| formula | system | functional | remark | C_Q(¹⁷O) [MHz] |
|---|---|---|---|---|
| amorphous InGaZnO4 of low density (4.75 g/cm³) | O atom (bonded to 1 In, 1 Ga and 1 Zn; 3.44 Å from the defect) at interstitial H (charge +1; as a hydroxyl; nearest metals Ga at 2.4 Å, In at 2.7 Å, Zn at 2.9 Å, In at 2.9 Å and Zn at 3.2 Å) | HSE06 on r2SCAN geometries | such values missed their lab check; a learned potential made the glass | 5.86 |